{"formula": "H interstitial near the polar-face interfaces of SiO2 on 4H-SiC, model 3", "case": "2.3 Å into the 4H-SiC from interface 2, the C face, (000-1), of 4H-SiC against SiO2, bonded to 1 C at charge +1, bonded to 3 Si at charge -1", "xc": "HISS", "remark": "one site in one model; a metastable level in HSE06; the same calculation in HSE06 missed its lab check", "ε(+1/0) − E_VBM, 4H-SiC [eV]": 3.02}